trigonal CNTi6 (P-31c, #163), (11-22) facet by r²SCAN => work function 4.08 eV
monoclinic GeRb3Te3 (C2/c, #15) by r²SCAN+rVV10 => net magnetization 0.00 μ_B/atom